First-principles data

crystal & symmetry & theory & remark & theoretical density [g cm⁻³] & average nearest-neighbor distance ⟨d$_{NN}$⟩ [Å] & lattice constant a [Å] & lattice constant c [Å] & average distance from Sr to its 3 nearest neighbors [Å] \\
\hline
SrMgPH & P-6m2 & HSE & doubtful: the cell's symmetry or starting geometry may have kept it from a lower structure & 3.244 & 2.384 & 4.332 & 4.532 & 2.501 \\